{"formula": "AuSbSe", "sg": "Pca21", "xc": "HSE06 with spin-orbit coupling where it matters", "average electron effective mass [m_0]": 0.28}
{"formula": "BaCaO4Zn2", "sg": "#8", "xc": "r2SCAN", "mass density [g/cc]": 5.54, "crystal binding energy relative to isolated atoms [eV atom⁻¹]": 4.57}
{"formula": "GaO4V", "sg": "#205", "xc": "r2SCAN", "elastic shear modulus [GPa]": 18, "Young's modulus E [GPa]": 39}
{"formula": "Al4P4SZn", "sg": "#160", "case": "temperature: 300, grain: 20", "xc": "Boltzmann equation in PET-MAD, on a structure that the potential relaxed and DFT didn't", "MLIP-BTE ratio of four-phonon to total scattering for heat-conducting modes at room temperature [%]": 8.4, "phonon mean-free-path at a normalised accumulated thermal conductivity of 0.5 at room temperature (Peierls–Boltzmann equation, ML interatomic potential) [nm]": 75.9, "a-axis lattice thermal conductivity at room temperature (BTE, machine-learned potential) [W/(m·K)]": 29.66, "b-axis lattice thermal conductivity at room temperature (machine-learned interatomic potential, phonon BTE) [W/(m·K)]": 29.66, "c-axis lattice thermal conductivity at room temperature from the Boltzmann transport equation with a machine-learned potential [W/(m·K)]": 15.35, "average lattice thermal conductivity at room temperature for a grain size of 20 nm (BTE, machine-learning potential) [W/(m·K)]": 6.32}
{"formula": "MoO3", "sg": "Pmc21", "xc": "r²SCAN+U", "net magnetization [μ_B/atom]": 0.00}
{"formula": "Ba4Pt", "sg": "R-3m", "case": "start: r²SCAN", "xc": "G₀W₀@r²SCAN", "G0W0 quasiparticle lifetime of electrons 2 eV above the Fermi level [fs]": 2.5, "G0W0 electron inelastic mean free path at 2 eV [nm]": 0.5, "G0W0 hole lifetime at 2 eV [fs]": 1.8, "inelastic mean free path (IMFP) of 2 eV holes from G₀W₀ [nm]": 0.6, "G0W0 electron inelastic mean free path at 5 eV [nm]": 0.3}
{"formula": "MgIn", "sg": "P4/mmm", "case": "(112) surface", "xc": "r2SCAN", "WF [eV]": 3.83}
{"formula": "CaCo2Ru4Sb7Ta3TiV2", "sg": "#160", "xc": "r2SCAN", "mass density [g/cc]": 8.89, "ΔE vs. competing phases [meV per atom]": 40, "crystal binding energy relative to isolated atoms [eV atom⁻¹]": 5.09, "Fermi-level density of states [per eV per atom]": 0.00}
{"formula": "BeO3Si", "sg": "#39", "xc": "r2SCAN", "heat of formation [eV atom⁻¹]": -2.99}
{"formula": "Au2CuSe3TaTe", "sg": "#8", "xc": "r2SCAN", "mass density [g/cc]": 7.74, "crystal binding energy relative to isolated atoms [eV atom⁻¹]": 3.98}
{"formula": "In3O", "sg": "#164", "xc": "isotropic Eliashberg theory in PBEsol", "superconducting critical temperature Tc from the isotropic Eliashberg equations [K]": 5.0}
{"formula": "UV(BO3)2", "sg": "R-3", "case": "temperature: 300, grain: 50", "xc": "HSE06", "relative contribution of four-phonon processes to the scattering of heat-carrying modes at room temperature, from the Boltzmann transport equation with HSE06 [%]": 5.5, "Λ50 at room temperature (phonon BTE, HSE06) [nm]": 80.4, "ratio of polycrystalline to single-crystal lattice thermal conductivity for 50 nm grains at room temperature in HSE06 [%]": 47}
{"formula": "Al12AuY4", "sg": "#229", "xc": "r2SCAN", "heat of formation [eV atom⁻¹]": -0.50}
{"formula": "hexagonal WC", "sg": "P-6m2", "case": "(11-20) surface", "xc": "r2SCAN", "specific surface energy [J/m^2]": 4.04, "measured": "WC (P-6m2): mean surface energy = 2.8 J/m²"}
{"formula": "La8Ge10Si8O13", "sg": "P-3m1", "xc": "r²SCAN, of the electrons alone, at long wavelengths", "real part of the refractive index": 2.886, "birefringence δ": 0.502}
{"formula": "InRe3Y2", "sg": "#166", "case": "gap: HSE06, wavelength: 352, period: 96, width: 29, height: 145", "xc": "Meep, on r²SCAN", "polarization extinction ratio (PER) of the wire grid at 352 nm [dB]": 33.6, "pass-axis transmittance of the wire grid at 352 nm [%]": 65}